DFT results

According to PBE0, LiAl(SO4)2 (Cm) has a magnetization M of 0.00 μB/atom.